{"formula": "monoclinic HLaS2", "sg": "P2_1/m, No. 11", "case": "(110) surface, 10.1 Å thin film", "xc": "PBEsol", "film thickness t from the outermost nuclear positions [Å]": 8.818, "min. internuclear distance [Å]": 1.361}
{"formula": "monoclinic KSn2S4 (potassium tin sulfide)", "sg": "Cm, No. 8", "xc": "PBEsol", "heat of formation [eV atom⁻¹]": -0.64}
{"formula": "rhombohedral Ga4AlP5 (gallium aluminum phosphide)", "sg": "R3m, No. 160", "xc": "HSEsol", "calculated E_gap [eV]": 2.16}
{"formula": "ZrP2O6F2", "sg": "P-3m1", "case": "sheet, 2 layers", "xc": "vdW-DF2", "conduction band minimum below the vacuum level [eV]": 4.48}